DFT results

With PBEsol, we obtain for MoHf$_{2}$VC$_{4}$ (Pmmm) an E$_{f}$ of -0.52 eV atom⁻¹.
Calculations on CoAlLi$_{2}$O$_{4}$ (P2/m) with PBEsol yield an E$_{f}$ of -2.17 eV atom⁻¹.
Calculations on GaSc$_{3}$O (Pmmm) with r2SCAN yield an E$_{f}$ of -1.57 eV atom⁻¹.
With r2SCAN, we obtain for YRb$_{3}$Cl$_{6}$ (R$\bar{3}$) an E$_{f}$ of -2.45 eV atom⁻¹.
Calculations on ZnAg$_{2}$Ca$_{3}$ (Cmmm) with PET-MAD-S 1.6 (machine-learned potential) yield an E$_{f}$ of -0.27 eV atom⁻¹.
Calculations on ZnNi$_{2}$Pt (I$\bar{4}$m2) with PBEsol yield an E$_{f}$ of -0.23 eV atom⁻¹.
With r2SCAN, we obtain for ZnAgPtPd (I4/mmm) an E$_{f}$ of -0.36 eV atom⁻¹.
Calculations on AlIn$_{7}$Sb$_{8}$ (F$\bar{4}$3m) with PBEsol yield an E$_{f}$ of -0.07 eV atom⁻¹.
Calculations on WSiC2 (R3m) with PET-MAD-S 1.6 (machine-learned potential) yield an E$_{f}$ of 0.21 eV atom⁻¹.
With PBEsol, we obtain for Ba$_{2}$SnO$_{4}$ (dibarium stannate) (Fddd) an E$_{f}$ of -2.33 eV atom⁻¹.
With LDA, we obtain for Cd8S6SeTe (R3m) (remark: doubtful: it includes the strain energy of another functional's geometry) an E$_{f}$ of -0.59 eV atom⁻¹.
With PET-OMAD-S (machine-learned potential), we obtain for ZrTaC (P3m1) an E$_{f}$ of -0.65 eV atom⁻¹.
Calculations on MgSrO$_{2}$ (P4/nmm) with PBEsol yield an E$_{f}$ of -2.68 eV atom⁻¹.
Calculations on CrWNb$_{4}$ (P4/mmm) with SevenNet-l3i5 (machine-learned potential) yield an E$_{f}$ of 0.00 eV atom⁻¹.
Calculations on MgZrO$_{3}$ (magnesium zirconium trioxide) (R3c) with PBEsol yield an E$_{f}$ of -3.22 eV atom⁻¹.
With vdW-DF3-opt1, we obtain for InScY$_{2}$N$_{4}$ (P4/mmm) an E$_{f}$ of -1.46 eV atom⁻¹.